1. bixbyite-type Al2O3: hybrid DFT (HSE06) formation energy -3.12 eV/atom [experiment: Al2O3 (corundum (α), R-3c): formation enthalpy = -399.09 kcal/mol (298 K)]
2. SrMo4O8 (P-1): DFT (r2SCAN) formation energy -2.24 eV/atom
3. ScSbTe3 (Fddd, no. 70): r2SCAN+rVV10 formation energy -0.76 eV/atom
4. Ca3Al2As4 (C2/c): hybrid DFT (HSE06) formation energy -1.08 eV/atom
5. KAsP2S6 (P1, no. 1): DFT (r2SCAN) formation energy -0.48 eV/atom
6. CeNiPb (F-43m, no. 216): DFT (r2SCAN) formation energy -0.51 eV/atom
7. half-Heusler FeZrTe: r2SCAN+rVV10 formation energy -0.47 eV/atom
8. Cs2AgSbTe4 (Fddd, no. 70): r2SCAN+rVV10 formation energy -0.59 eV/atom
9. sillenite-type Bi12SiO20: r2SCANh formation energy -1.43 eV/atom
10. LiZnInAsP (P3m1, no. 156): DFT (r2SCAN) formation energy -0.49 eV/atom
11. Fe2Al3Te2 (P2/m, no. 10): DFT (r2SCAN) formation energy -0.28 eV/atom
12. Ba5ZrNb3O13 (I4mm, no. 107): DFT (r2SCAN) formation energy -3.19 eV/atom